Computed values

## ZrRuGa2 [P21/m], 99Ru Mössbauer spectrum
DFT-r2SCAN results
Ru Mössbauer isomer shift with respect to ruthenium metal: -0.33 mm/s
nuclear quadrupole coupling constant of ruthenium: 0.39 mm/s
V_zz(Ru): 5.07 ×10²¹ V/m²
asymmetry parameter η of the Ru EFG tensor: 0.65

## tetragonal RuSnSr4O8 [P4/mmm, No. 123], ruthenium-99 Mössbauer spectra
DFT-r2SCAN results
Ru Mössbauer isomer shift with respect to ruthenium metal: -0.33 mm/s
nuclear quadrupole coupling constant of ruthenium: -0.50 mm/s
V_zz(Ru): -6.48 ×10²¹ V/m²
asymmetry parameter η of the Ru EFG tensor: 0.00

## cubic Ru6Ta2C [Fm-3m, No. 225], ruthenium-99 Mössbauer spectra
DFT-r2SCAN results
Ru Mössbauer isomer shift with respect to ruthenium metal: -0.07 mm/s
nuclear quadrupole coupling constant of ruthenium: -0.31 mm/s
V_zz(Ru): -4.01 ×10²¹ V/m²
asymmetry parameter η of the Ru EFG tensor: 0.00

## hexagonal Ga2RuLa6 [P-62m, No. 189], ruthenium-99 Mössbauer spectra
DFT-r2SCAN results
Ru Mössbauer isomer shift with respect to ruthenium metal: 0.10 mm/s
nuclear quadrupole coupling constant of ruthenium: -0.12 mm/s
V_zz(Ru): -1.57 ×10²¹ V/m²
asymmetry parameter η of the Ru EFG tensor: 0.00

## orthorhombic InRuLa [Pnma, No. 62], ruthenium-99 Mössbauer spectra
DFT-r2SCAN results
Ru Mössbauer isomer shift with respect to ruthenium metal: -0.27 mm/s
nuclear quadrupole coupling constant of ruthenium: -0.68 mm/s
V_zz(Ru): -8.74 ×10²¹ V/m²
asymmetry parameter η of the Ru EFG tensor: 0.01

## hexagonal RuY3Sr [P6_3/mmc, No. 194], ruthenium-99 Mössbauer spectra
DFT-r2SCAN results
Ru Mössbauer isomer shift with respect to ruthenium metal: 0.19 mm/s
nuclear quadrupole coupling constant of ruthenium: -0.77 mm/s
V_zz(Ru): -9.97 ×10²¹ V/m²
asymmetry parameter η of the Ru EFG tensor: 0.00

## monoclinic RuRb2O2F4 [C2/m, No. 12], ruthenium-99 Mössbauer spectra
DFT-r2SCAN results
Ru Mössbauer isomer shift with respect to ruthenium metal: 0.13 mm/s
nuclear quadrupole coupling constant of ruthenium: -1.04 mm/s
V_zz(Ru): -13.4 ×10²¹ V/m²
asymmetry parameter η of the Ru EFG tensor: 0.07

## monoclinic CaRuP2O8 [C2/m, No. 12], ruthenium-99 Mössbauer spectra
DFT-r2SCAN results
Ru Mössbauer isomer shift with respect to ruthenium metal: -0.32 mm/s
nuclear quadrupole coupling constant of ruthenium: -1.32 mm/s
V_zz(Ru): -17.1 ×10²¹ V/m²
asymmetry parameter η of the Ru EFG tensor: 0.78

## orthorhombic RuCa2P4 [Pbca, No. 61], ruthenium-99 Mössbauer spectra
DFT-r2SCAN results
Ru Mössbauer isomer shift with respect to ruthenium metal: -0.37 mm/s
nuclear quadrupole coupling constant of ruthenium: 0.93 mm/s
V_zz(Ru): 12.0 ×10²¹ V/m²
asymmetry parameter η of the Ru EFG tensor: 0.14

## orthorhombic Zn2RuZr [Pmmn, No. 59], ruthenium-99 Mössbauer spectra
DFT-r2SCAN results
Ru Mössbauer isomer shift with respect to ruthenium metal: -0.21 mm/s
nuclear quadrupole coupling constant of ruthenium: 0.45 mm/s
V_zz(Ru): 5.83 ×10²¹ V/m²
asymmetry parameter η of the Ru EFG tensor: 0.03

## LaRuGa2 [P21/m], 99Ru Mössbauer spectrum
DFT-r2SCAN results
Ru Mössbauer isomer shift with respect to ruthenium metal: -0.34 mm/s
nuclear quadrupole coupling constant of ruthenium: 1.08 mm/s
V_zz(Ru): 13.9 ×10²¹ V/m²
asymmetry parameter η of the Ru EFG tensor: 0.25

## rhombohedral Ir2RhRuLa6 [R3, No. 146], ruthenium-99 Mössbauer spectra
DFT-r2SCAN results
Ru Mössbauer isomer shift with respect to ruthenium metal: 0.13 mm/s
nuclear quadrupole coupling constant of ruthenium: -0.42 mm/s
V_zz(Ru): -5.47 ×10²¹ V/m²
asymmetry parameter η of the Ru EFG tensor: 0.00